DFT results

formula	space group	system	functional	remark	net magnetic moment μ [μB per atom]
(001) Co3FeGe surface	Cmcm	film thickness 7.9 Å	HSE03	-	1.64
AgAl2Co2CuNi2	Cmmm	-	GGA-PBEsol	-	0.21
Co2Cu5	I4/mmm	-	GGA-PBEsol	-	0.42
(010) CrMnO6Y2 surface	P2_1/c	film thickness 5.6 Å	HSE06 hybrid DFT	not the ground state	0.70